First-principles data

r2SCAN gives YAgS2 in Imma a distance to the next valence band of 0.00 eV. r2SCAN predicts that YCoBN in P4/nmm has an electrons per atom (filled shells, Y 4d) of 1.6, a band centre from the Fermi level (filled shells, Y 4d) of -3.85 eV, an electrons per atom (filled shells, Co 3d) of 7.9, a band centre from the Fermi level (filled shells, Co 3d) of -1.82 eV, an electrons per atom (filled shells, B 2p) of 2.3 and a band centre from the Fermi level (filled shells, B 2p) of -4.18 eV. r2SCAN+rVV10 predicts that SnSiP in Cmcm has a mean Bader basin volume (Sn) of 26.8 Å³, a mean Bader basin volume (Si) of 14.7 Å³ and a mean Bader basin volume (P) of 26.7 Å³. r2SCAN gives Au14GaGe in Amm2 a quadrupole coupling size (Ge) of 8.32 MHz and a highest NQR line (Ge) of 1.38 MHz. r2SCAN+rVV10 gives Cs3RbH4 in I4/mmm an electron density of states mass of 0.83 m_e, an effective density of conduction states at 300 K of 1.9e+19 per cm³, a distance to the next conduction band of 0.33 eV, a hole mass of 0.84 m_e, a hole density of states mass of 1.3 m_e and an effective density of valence states at 300 K of 3.7e+19 per cm³. r2SCAN gives aluminium oxide in C2/c an electron density of states mass of 0.40 m_e, an effective density of conduction states at 300 K of 6.4e+18 per cm³, a distance to the next conduction band of 1.41 eV, a hole mass of 2.5 m_e, a hole density of states mass of 4.2 m_e and an effective density of valence states at 300 K of 2.2e+20 per cm³. r2SCAN predicts that TlPbI2Cl in Cmcm has a r2SCAN gap without the coupling of 2.74 eV. r2SCAN+rVV10 gives digallium pentatelluride in Cmc21 a gap slope with pressure of -48.3 meV/GPa, a calculated gap slope with log volume of 0.89 eV and a hydrostatic bulk modulus of 18.5 GPa.